Computed values

Calculations on In2Bi3Sb [P-6m2, #187] with PBEsol yield a volume of 29.2 Å³ per atom.